First-principles data

[r²SCAN] monoclinic NaTiO(PO₄) in Cc, no. 9: density = 3.35 g/cm³, energy above competing phases = -16 meV/atom, cohesive energy = 5.73 eV/atom
[r2SCAN+U] orthorhombic Mn₄O₃F₂ in Pmma, no. 51: net moment = 0.00 μB per atom
[r2SCAN+U] Mn3CrO6 in P1 (remark: the magnetic order is undecided): largest atomic moment = 3.85 μB, magnetisation = 1.71 T, size of the spin polarisation at Fermi level = 100 %
[r²SCAN] orthorhombic ZrRhSi in Pnma, no. 62: net moment = 0.00 μB per atom
[r²SCAN] trigonal Ac₂O₂Te in P-3m1, no. 164: volume = 25.1 Å³ per atom
[r²SCAN] monoclinic Cs₂NiSbP in P2₁/m, no. 11: density = 4.66 g/cm³, energy above competing phases = 101 meV/atom, cohesive energy = 2.89 eV/atom
[r²SCAN] orthorhombic ScMnBe in Imma, no. 74: net moment = 0.00 μB per atom
[r2SCAN+rVV10] Dy3HgC in Pm-3m (remark: 4f moments left out): largest atomic moment = 0.15 μB, magnetisation = 0.09 T, size of the spin polarisation at Fermi level = 68 %, lead of parallel spins over the best other order = 31 meV per magnetic atom